HSE06 on r2SCAN geometries gives a Ga atom (bonded to 4 O at 1.83 to 1.86 Å) in amorphous Ga-Zn-O with Ga:Zn = 1:1 (non-defective cell, melt-quench realization 8) (remark: such values missed their lab check; a learned potential made the glass) a quadrupole coupling C_Q of ⁷¹Ga of 6.0 MHz.
HSE06 on r2SCAN geometries gives a Ga atom (bonded to 4 O; 2.30 Å from the defect) at interstitial H (charge -1; as a hydroxyl; nearest metals Ga at 2.3 Å, Zn at 2.4 Å, Ga at 2.6 Å, Ga at 2.7 Å and Zn at 2.8 Å) in amorphous Ga-Zn oxide (Ga:Zn = 1:2) (remark: such values missed their lab check; a learned potential made the glass; it may ionize in a larger cell; metals trap two of the electrons, and in HSE06 such forms are almost never as stable as charge +1) a quadrupole coupling C_Q of ⁷¹Ga of 10.8 MHz.
r2SCAN meta-GGA gives a Ga atom (bonded to 4 O at 1.82 to 1.95 Å) in a-InGaZnO (In:Ga:Zn = 1:4:1) (non-defective cell, melt-quench realization 7) (remark: such values missed their lab check; a learned potential made the glass) a quadrupole coupling C_Q of ⁷¹Ga of -17.0 MHz and a field-gradient asymmetry η of 0.38.
r2SCAN meta-GGA predicts that a Ga atom (bonded to 4 O; 2.42 Å from the defect) at an O vacancy holding two H (charge 0; as two H on metals; the missing O was bonded to 1 In and 2 Ga; nearest metals Ga at 1.8 Å, In at 2.2 Å, Ga at 2.4 Å, Ga at 3.4 Å and Ga at 3.8 Å) in amorphous In-Ga-Zn oxide (In:Ga:Zn = 2:3:1) (remark: such values missed their lab check; a learned potential made the glass) has a quadrupole coupling C_Q of ⁷¹Ga of 27.7 MHz and a field-gradient asymmetry η of 0.45.
LAK on r2SCAN geometries gives a Ga atom (with a share of the trapped electrons; neighbours O at 1.84, 1.96 and 1.97 Å; nearest metal Zn at 2.44 Å; 1.64 Å from the defect) at an O vacancy holding one H (charge -1; as H on metal; the missing O was bonded to 2 Ga and 2 Zn; nearest metals Ga at 1.6 Å, Zn at 1.7 Å, Zn at 2.0 Å, Ga at 2.5 Å and Zn at 3.4 Å) in amorphous InGaZnO4 (cooled at 3 K/ps) (remark: such values missed their lab check; a learned potential made the glass; it may ionize in a larger cell; metals trap two of the electrons, and in HSE06 such forms are almost never as stable as charge +1; the sign means little, as η is near 1) a quadrupole coupling C_Q of ⁷¹Ga of 20.9 MHz and a field-gradient asymmetry η of 0.92.
HSE06 on r2SCAN geometries predicts that a Ga atom (bonded to 5 O at 1.86 to 2.03 Å) in amorphous In-Ga-O with In:Ga = 3:1 (non-defective cell, melt-quench realization 7) (remark: such values missed their lab check; a learned potential made the glass) has a quadrupole coupling C_Q of ⁷¹Ga of 25.0 MHz.
r2SCAN meta-GGA gives a Ga atom (bonded to 5 O at 1.86 to 1.97 Å) in amorphous Ga-Zn oxide (Ga:Zn = 2:1) (defect-free, quenched sample 6) (remark: such values missed their lab check; a learned potential made the glass) a quadrupole coupling C_Q of ⁷¹Ga of -4.6 MHz and a field-gradient asymmetry η of 0.70.
LAK on r2SCAN geometries gives a Ga atom (bonded to 4 O; to 5 O without the defect; 3.63 Å from the defect) at interstitial H (charge +1; as a hydroxyl; nearest metals Ga at 2.2 Å, Ga at 2.4 Å, Ga at 2.5 Å, In at 2.9 Å and Ga at 3.3 Å) in amorphous In-Ga-O with In:Ga = 1:2 (remark: such values missed their lab check; a learned potential made the glass) a quadrupole coupling C_Q of ⁷¹Ga of 25.1 MHz.